DFT results

According to r²SCAN, Fe2TaW3O12 in P-1 (remark: the magnetic order is undecided) has a maximum on-site magnetic moment of 3.38 Bohr magnetons, a Js of 0.39 T, an absolute value of the spin polarization at EF of 34 % and a min(E_non-FM) − EFM of 1 meV per magnetic atom. According to r²SCAN, Gd2Hf2O7 in Fd-3m has a maximum on-site magnetic moment of 6.86 Bohr magnetons, a Js of 0.00 T and a min(E_non-FM) − EFM of -2 meV per magnetic atom.